DFT results

According to r²SCAN molecular dynamics, one impact of a neutral 15 eV Ar atom on Si(100)-(2×1), with one Br on each dimer atom (incident along the normal, aimed at a point 0.1 Å from the middle of the widest gap between the top atoms, on a line that passes 1.90 Å from Si 1.2 Å below the top and 0.15 Å from Si 2.5 Å below the top, slab at 0 K, depths below the host's highest atom, negative above it) (remark: the total energy wasn't well conserved; one trajectory, not a mean) has a slab kinetic energy at 163.8 fs of 2.81 eV, a slab kinetic energy at 370.8 fs of 3.55 eV and a slab kinetic energy at 577.5 fs of 4.69 eV.